Computed values

AlB2-type CrB2 (P6/mmm), +1% biaxial strain in the (0001) plane / DFT (LDA) / total magnetic moment per atom: 0.00 μ_B/atom
Ag₄In (R3̄m, rhombohedral) / AM05 (remark: doubtful: it includes the strain energy of another functional's geometry) / enthalpy of formation: 0.03 eV per atom